Computed values

Within r²SCAN+rVV10, a neutral Te atom on Sb's site in clean InSb(110) (1.80 nm² cell) is found to have a mean bond distance from Te in the top atomic layer to neighbouring host atoms of 2.89 Å, a mean Te–host bond distance with Te in the 2nd atomic layer of 2.93 Å, a mean Te–host bond distance with Te in the 3rd atomic layer of 2.96 Å, an average Te–host bond length in the fourth layer of 2.93 Å and a mean Te-host bond distance (Te in the 6th atomic layer) of 2.93 Å.